According to PBEsol, substitutional Hf on the Ga site in zinc-blende GaSb [#216] (charge state +1) (remark: the host's gap nearly or wholly closes in this functional) has a stretching force constant between Hf and Sb (the 4 nearest Sb) of 7.2 eV/Å².